DFT results

PBEsol gives the neutral V(Re) defect in Ag2Cl6Re (space group No. 148) (36 atoms per supercell, pure elements as reference) (remark: not the ground state; doubtful: it includes the strain energy of another functional's geometry) an E_f of 1.30 eV.

PBE predicts that the neutral V(Si) defect (4-fold site) in CGeSi2 (space group No. 31) (32 atoms per supercell, pure elements as reference) has an E_f of -0.87 eV.